Simulation summary

6-atom In cluster on the hydroxylated m-HfO2 (-111) surface, with terminal and bridging OH coverages of 2.3 and 2.3 nm⁻², lowest in energy among the heaped or upright isomers / r²SCAN+rVV10 / shortest In-In distance within the cluster: 2.80 Å / shortest distance to a surface O atom: 2.34 Å / net Bader charge on the cluster: 0.65 e / net Hirshfeld spin moment on the cluster: 0.0 μB / adhesion energy against the free cluster frozen in this shape (positive if bound): 3.63 eV
In_4/SiO2(101) (α-cristobalite, 2.4 OSiMe3 nm⁻², 2.4 OH nm⁻²), lowest in energy among the heaped or upright isomers / r²SCAN+rVV10 (remark: may include a change of the surface itself; an atom lies within the surface) / shortest In-In distance within the cluster: 2.86 Å / shortest distance to a surface H atom: 2.85 Å / net Bader charge on the cluster: 0.22 e / net Hirshfeld spin moment on the cluster: 1.7 μB / adhesion energy against the free cluster frozen in this shape (positive if bound): 0.63 eV
cluster of 5 In atoms on the bare TiC(100) surface, most stable of the structures adsorbed flat / r²SCAN+rVV10 / shortest In-In distance within the cluster: 2.98 Å / shortest distance to a surface C atom: 2.34 Å / net Bader charge on the cluster: 0.81 e / net Hirshfeld spin moment on the cluster: 0.0 μB / adhesion energy against the free cluster frozen in this shape (positive if bound): 6.94 eV